{"compound": "clean Si(001)-(2×1) with a single substitutional Sn in the top layer, at the nearest equivalent site not directly bonded to the reaction site", "system": "reaction Si2H6(g) → Si2H5* + H* (dissociative adsorption) at the two atoms of one dimer (bare Si and bare Si), periodic surface cell, 2.36 nm²", "method": "transition-state theory on HSE06-D3(BJ)//r²SCAN+rVV10", "remark": "r2SCAN+rVV10 missed its lab check on barriers", "log k (base 10, s⁻¹) referenced to the adsorbed state, T = 1000 °C": 10.6}
{"compound": "P–Tl pair (neutral atoms, isolated)", "system": "lowest state found, referenced to the free atoms", "method": "scalar-relativistic PBE0", "remark": "not checked against measurements", "pair interaction energy at an interatomic distance of 0.25 Å [eV]": 11215.9, "pair interaction energy at an interatomic distance of 0.3 Å [eV]": 7197.3, "pair interaction energy at an interatomic distance of 0.35 Å [eV]": 4858.0, "pair interaction energy at an interatomic distance of 0.4 Å [eV]": 3388.3, "pair interaction energy at an interatomic distance of 0.45 Å [eV]": 2413.0, "pair interaction energy at an interatomic distance of 0.5 Å [eV]": 1755.5}
{"compound": "first transition state in the aqueous cleavage of the Si-N bond of SiF3-NHSiH3 (a cluster model of silicon nitride) by H3PO4 with H3O⁺", "system": "3 further explicit waters, etchant at 1 mol/L, its parts already together, associative path; at this point: Si-O forms", "method": "ωB97M-V/SMD//B3LYP-D4", "Wiberg bond order between the central Si and the leaving N": 0.86, "IAO atomic charge at the Si centre [e]": 2.01, "partial charge on the leaving nitrogen from intrinsic atomic orbital analysis [e]": -1.20, "Wiberg index of the developing Si···O bond": 0.22}
{"compound": "amorphous AlF3", "system": "ligand transfer F* + SiCl4 → Cl* + SiFCl3, which hands Cl to a top Al atom (originally bonded to 5 F), 1.39 nm^2 surface supercell", "method": "rev-vdW-DF2//r²SCAN+rVV10", "remark": "not checked against measurements; one site of one small amorphous model", "binding energy of the reactant on the surface before reaction (negative if bound) [eV]": -0.58, "overall reaction energy, separated reactants to separated products [eV]": -0.16, "reaction energy before product desorption, relative to the separated reactants [eV]": -0.52, "desorption energy of the gaseous reaction product [eV]": 0.37}
{"compound": "MoOF4 on the (110) surface of molybdenum", "method": "r²SCAN+rVV10//rev-vdW-DF2", "remark": "the same calculation in rev-vdW-DF2 missed its lab check", "adsorption energy ΔE_ads (exothermic negative) [eV]": -4.19, "ΔE_form (ref. Mo(s), HF(g), H2O(g), H2(g)) [eV]": -5.44}
{"compound": "a-InGaZnO4 (cooling rate 270 K/ps)", "system": "In atom (bonded to 6 O; 3.88 Å from the defect) at an O vacancy holding two H (charge 0; as two H on metals; the missing O was bonded to 2 Ga and 1 Zn; nearest metals Zn at 1.8 Å, Ga at 2.0 Å, Ga at 2.2 Å, In at 3.6 Å and Zn at 3.7 Å)", "method": "DFT-r2SCAN", "remark": "such values missed their lab check, which had only other elements; a learned potential made the glass; includes a lasting rearrangement of the glass", "C_Q (e²qQ/h) of ¹¹⁵In [MHz]": 148, "quadrupolar asymmetry": 0.86}
{"compound": "amorphous indium gallium zinc oxide with an atomic ratio of In:Ga:Zn = 1:3:2", "system": "O atom (bonded to 2 Ga and 1 Zn; to 3 Ga and 1 Zn without the defect; 3.34 Å from the defect) at interstitial H (charge -1; as a hydroxyl; nearest metals Ga at 2.3 Å, Zn at 2.6 Å, Ga at 2.7 Å, Zn at 2.9 Å and Zn at 3.3 Å)", "method": "HSE06 on r²SCAN geometries", "remark": "such values missed their lab check; a learned potential made the glass; metals trap two of the electrons, and in HSE06 such forms are almost never as stable as charge +1", "NQCC C_Q for ¹⁷O [MHz]": 2.73}
{"compound": "amorphous In-Ga oxide (In:Ga = 2:1)", "system": "O atom (neighbours Ga at 1.84 Å (which has 4 O), In at 2.20 Å (5 O), In at 2.54 Å (6 O), In at 2.59 Å (5 O); 2.28 Å from the defect) at an O vacancy (charge +1; the missing O was bonded to 3 In and 1 Ga; nearest metals In at 1.9 Å, In at 2.1 Å, Ga at 2.2 Å, In at 2.7 Å and Ga at 3.3 Å)", "method": "HSE06 on r²SCAN geometries", "remark": "a learned potential made the glass; this form is never the stable one in HSE06", "s-projected atomic spin population (PAW sphere) [electrons]": 0.005, "p-electron spin moment of the atom within its PAW sphere [electrons]": 0.050}